Computed values

LuC₃O₆H₃ in R3m | HSE06 hybrid DFT | computed VBM–CBM gap 5.81 eV
Hf₃Nb₅Ru₄ in I4/mmm, uniaxially strained by +2% along [001] | r2SCAN meta-GGA | lowest zone-center optical phonon frequency (negative if imaginary) 77.84 cm^-1
AlGaS₂Se in Cm, under biaxial strain of -0.5% in the (100) plane | DFT (PBEsol) | lowest zone-center optical phonon frequency (negative if imaginary) 82.88 cm^-1 | average high-frequency dielectric constant 6.163 | direction-averaged n(0) 2.483
Rh₂RuTa in P4/mmm | r2SCAN meta-GGA | volume 14.5 Å^3/atom
Ti₂N (dititanium nitride) in P3̄m1, sheared by +1.2% between the [112̄0] and [11̄00] axes | HSE06 hybrid DFT | computed VBM–CBM gap 0.00 eV
GaMo₂Ni in F4̄3m, in the unit cell of Fe₂NiGa | PET-OMat-S (machine-learned potential) | lowest zone-center optical phonon frequency (negative if imaginary) 224.9 cm^-1
Sr2LaNbO6 in C2/m | MACE-MPA-0+D3(BJ) (machine-learned potential) | lowest zone-center optical phonon frequency (negative if imaginary) -37.64 cm^-1
Ba₄O₅Pb in I4 | r2SCAN meta-GGA | computed direct gap Eg,dir 3.020 eV
Cd₄Se₄SnTe in R3m | N12 (remark: doubtful: it includes the strain energy of another functional's geometry) | enthalpy of formation -0.35 eV atom⁻¹
Al₃As₃InSb in Pm | r²SCAN+SOC | computed VBM–CBM gap 1.01 eV
LiIrO2 in P-3m1 | DFT (PBEsol) (remark: doubtful: the cell is unstable against strain in DFT) | second-order elastic constant C11 232.9 GPa | second-order elastic constant C12 76.22 GPa | second-order elastic constant C13 33.67 GPa | second-order elastic constant C33 216.2 GPa | second-order elastic constant C44 -4.27 GPa
As₂In₄PSb in P4̄m2 | HSE06 hybrid DFT | me* 0.03 m_0